crystal; symmetry; system; functional; remark; binding energy E_b between the vacancy and the B interstitial (zero-point vibrations omitted, positive if binding is favourable) [eV]; energy released when the vacancy captures an interstitial B atom (positive if exothermic, with r²SCAN zero-point correction) [eV]
tungsten carbide; P-6m2; V_C–B complex, B coordination: 6 W + 2 C; RPBE on rescaled r²SCAN geometries; not checked against measurements; 2.55; 2.55